First-principles data

According to r2SCAN+rVV10, the reaction O-Si(SiCl3)Cl2* + H2O → O-Si(SiCl3)Cl(OH)* + HCl (co-reactant's ligand exchange; following O-H* + Si2Cl6 → O-Si(SiCl3)Cl2* + HCl; the grafted Si is bonded to one O of the surface; SiCl3 = trichlorosilyl) on OH-covered a-SiO2 with 4.1 OH nm⁻² (1.45 nm² cell) (remark: one patch of a glass that a learned potential made) has a d(H–Cl) at the TS (bond formed) of 2.01 angstrom, a d(Si–O) at the TS (bond formed) of 1.76 angstrom, a d(O–H) at the TS (bond cleaved) of 1.00 angstrom, a d(Si–Cl) at the TS (bond cleaved) of 2.60 angstrom and a lower bound on the magnitude of the imaginary frequency at the transition state of 73 cm^-1.